Calculated properties

At the BEEF-vdW level, Nb substituting for Ta (Nb_Ta) in trigonal SnTaHfSe6 (P3m1, No. 156) (on 1 of 4 sublattice sites) (remark: doubtful: it includes the strain energy of another functional's geometry) shows an energy of substitution of -0.2 eV.
According to DFT (r2SCAN), a neutral Cu vacancy in TiCuAl4 (I4/mmm) (24-atom cell) has a mean outward displacement of first-shell atoms from the defect site of -0.001 angstrom and a maximum host-atom displacement Δr_max of 0.012 angstrom.
At the hybrid DFT (HSE06) level, hexagonal Cd12GdLa3 (P-6m2, No. 187) shows a magnetization M of 0.5 μ_B/atom.
At the r²SCAN+D3(BJ)+SOC level, a neutral native Zr interstitial (Zr_i) in trigonal Nb2ZrK3O9 (P-3m1, No. 164) (relative to the pure elements, supercell of 30 atoms) shows an E_f of -3.3 eV.
According to DFT (PBEsol), Si substituting for Sn in antiperovskite Ba3SnO (Pm-3m) (1 in 7) has an energy of substitution of 1.3 eV.
At the SevenNet-l3i5 (machine-learned potential) level, Al2Si2O7 (P21/c) shows an atomic volume of 11 A^3/atom.
At the DFT (r2SCAN) level, the cubic IrRuMgGe (110) surface (F-43m, No. 216) (thickness t = 8.5 Å) shows a vacuum work function of 4.4 eV.
At the DFT (r2SCAN) level, Ta8Rh (I4/mmm) shows a lattice parameter a of 9.713 angstrom, a c of 3.327 angstrom, a ρ of 16.40 g/cm^3, a mean distance to the closest neighbouring atom of 2.816 angstrom and a minimum atomic pair distance r_min of 2.811 angstrom.
According to r²SCAN+rVV10, tetragonal CoFeLaB2 (I-4m2, No. 119) has a mean density of states in a window of roughly ±0.2 eV centred on E_F of 0.377 states/eV per atom.
At the DFT (LDA) level, Se substituting for Te (Se_Te) (next to 3 Cu and 1 Sn) in monoclinic SnCu2Te3 (Cm, No. 8) (on 1 of 15 sublattice sites) (remark: doubtful: it includes the strain energy of another functional's geometry) shows an energy of substitution of -0.3 eV.
According to DFT (PBEsol), Al substituting for Cd (Al_Cd) (site 4 of 4) in rhombohedral ordered Cd0.8Zn0.2S0.8Te0.2 (R3m, No. 160) (on 1 of 16 sublattice sites) (remark: doubtful: it includes the strain energy of another functional's geometry) has an energy of substitution of 0.0 eV.
At the DFT (PBEsol) level, the monoclinic Al3Cu2Sr4 (010) surface (C2/m, No. 12) (thickness t = 8.0 Å) shows a mean density of states in a window of roughly ±0.2 eV centred on E_F of 0.708 states/eV per atom.
According to DFT (r2SCAN), Cd2SnPbPAs3 (P1) has a mean separation ⟨d⟩ between lead and its 4 closest neighbors of 2.697 angstrom.
At the v2-sregTM level, Hg substituting for Zn (Hg_Zn) in tetragonal ZnPt6Sc (P4/mmm, No. 123) (on 1 of 4 sublattice sites) shows a mean density of states in a window of roughly ±0.4 eV centred on E_F of 0.705 states/eV per atom.
At the HSEsol level, tetragonal Ga2MoTi3 (P4/mmm, No. 123) shows a mean density of states in a window of roughly ±0.4 eV centred on E_F of 0.412 states/eV per atom.
According to DFT (PBEsol), hexagonal PtY2As2 (P6_3mc, No. 186) has a bulk elastic modulus of 94 GPa.